Computed values

Compound	System	Method	Remark	Result
the reaction CH2C(O)CHC(CH2)O* + O* → CH2C(O)CHC(CH)O* + OH* on Mo(111)	-	harmonic transition-state theory on optB88-vdW//rev-vdW-DF2	the same calculation in rev-vdW-DF2 missed its lab check on barriers	log10 of the forward rate constant in s⁻¹ (200 °C, per site at unit coverages) -0.5; log10 of the forward rate constant in s⁻¹ (300 °C, per site at unit coverages) 1.9; log10 of the forward rate constant in s⁻¹ (400 °C, per site at unit coverages) 3.6; log10 of the backward rate constant in s⁻¹ (300 °C, per site at unit coverages) 7.1
RuCl2(CO)2(a) → RuCl2(CO)(a) + CO(a) on chlorine-precovered ruthenium (0001) at 5.9 Cl nm⁻²	1.02 nm² cell	harmonic transition-state theory on rev-vdW-DF2	this method missed its lab check on clean surfaces' barriers; the barrier may be too high, as the path starts above the reactants' lowest state; the saddle has no imaginary mode on a rigid slab; the barrier may be too low, as DFT didn't follow the whole path; an earlier saddle may be higher	log10 of the forward rate constant in s⁻¹ (200 °C) 0.8; log10 of the forward rate constant in s⁻¹ (300 °C) 2.8; log10 of the forward rate constant in s⁻¹ (400 °C) 4.3